Calculated properties

DFT (r2SCAN) run on triclinic Ni2Pt3 in P-1, Ga_i finished: Ga-induced change in net cell magnetic moment (one atom added) = -1.47 Bohr magnetons
DFT (r2SCAN) run on tetragonal Ti4Ga2AlGe5 in I-4m2, Ga_i finished: Ga-induced change in net cell magnetic moment (one atom added) = 0.00 Bohr magnetons
DFT (r2SCAN) run on orthorhombic Ni7Pt3 in Pmm2, Ga_i finished: Ga-induced change in net cell magnetic moment (one atom added) = -0.57 Bohr magnetons